Simulation summary

r2SCAN with HSE06 band edges predicts that the Hf5Ge3/silicon(110) metal-semiconductor junction has an electron barrier of 0.647 eV and a hole barrier of 0.472 eV.
r2SCAN+rVV10 with HSE06 band edges predicts that Pm-3m Ba3SnO(110) on Fd-3m MgAl2O4(110) (remark: this method failed a lab check: a barrier's change between two metals on one substrate) has an electron barrier of 1.82 eV and a hole barrier of 5.45 eV.
r2SCAN+rVV10 with HSE06 band edges predicts that Td-WTe2(001)/loellingite iron diarsenide (101) (remark: this method failed a lab check: a barrier's change between two metals on one substrate) has an electron barrier of 0.574 eV and a hole barrier of 0.750 eV.
r2SCAN+rVV10 with HSE06 band edges predicts that Pm-3m ScPt(110) on Pmc21 AlGaN2(010) [wurtzite (10-10)] (remark: this method failed a lab check: a barrier's change between two metals on one substrate) has an electron barrier of 2.00 eV and a hole barrier of 2.39 eV.